Calculated properties

1. α-quartz SiO2(0001), geminal silanol coverage 9.7 nm⁻², reaction O-H* + InMe3 → O-InMe2* + CH4 (first ligand exchange), 1.44 nm² simulation cell: transition-state theory on rev-vdW-DF2//r2SCAN+rVV10 (remark: r2SCAN+rVV10 missed its lab check on barriers) lg(r/s⁻¹) per free surface site, gas → TS, 1 Torr, 100 °C 1.7, lg(r/s⁻¹) per free surface site, gas → TS, 1 Torr, 200 °C 1.3, lg(r/s⁻¹) per free surface site, gas → TS, 1 Torr, 300 °C 1.1, lg(r/s⁻¹) per free surface site, gas → TS, 1 Torr, 400 °C 1.0, log10 k_ads→TS (k in s⁻¹) at 100 °C 7.1, log10 k_ads→TS (k in s⁻¹) at 200 °C 8.2